Calculated properties

Ir3RhCo4 (R3m, rhombohedral) / PET-OMat-S (machine-learned potential) (remark: without LO-TO splitting) / highest optical phonon frequency at Γ 254 cm-1